WC gives W3NbO8 [P2/m] a calculated band gap of 0.00 eV.
RPBE gives HfTa3C4 [Pm-3m] a calculated band gap of 0.00 eV.
GW (G0W0 from PBE) gives HfZrO4 [P-4m2] a calculated band gap of 5.82 eV.
PBE0@PBE predicts that GaAlAs2 [Cm] (+2% biaxial strain in the (001) plane, other dimensions held) has a calculated band gap of 1.94 eV.